Calculated properties

Y₄Mg₃Rh₂ intermetallic (P2/m) by r2SCAN → average Bader charge of Y 1.30 e, average Bader charge of Mg 0.02 e, average Bader charge of Rh -2.64 e
C₁₀H₁₅N₅O₄ (P2₁) by r²SCAN+rVV10 → average Bader charge of C 0.73 e, average Bader charge of H 0.27 e, average Bader charge of O -1.20 e, average Bader charge of N -1.32 e
uranium titanium sulfide (U₂TiS₅) (Pnma) by r2SCAN → average Bader charge of U 1.96 e, average Bader charge of Ti 1.79 e, average Bader charge of S -1.14 e
YCu₂Zn₁₀ intermetallic (Fmmm) by r2SCAN → average Bader charge of Y 1.63 e, average Bader charge of Cu -0.30 e, average Bader charge of Zn -0.10 e
manganese cobalt gallium nitride (Mn₂CoGaN) (C2/m) by r2SCAN → average Bader charge of Mn 0.80 e, average Bader charge of Co 0.30 e, average Bader charge of Ga -0.35 e, average Bader charge of N -1.54 e
CsK2YbCr2O8 (Cm) by r²SCAN+U → average Bader charge of Cs 0.88 e, average Bader charge of K 0.86 e, average Bader charge of Yb 2.08 e, average Bader charge of Cr 2.09 e, average Bader charge of O -1.11 e
La15Ni8O32 (Cm) by r²SCAN+U → average Bader charge of La 2.11 e, average Bader charge of Ni 1.35 e, average Bader charge of O -1.33 e
Sr₃Au₈In₃ intermetallic (C2/m) by r2SCAN → average Bader charge of Sr 1.47 e, average Bader charge of Au -0.76 e, average Bader charge of In 0.55 e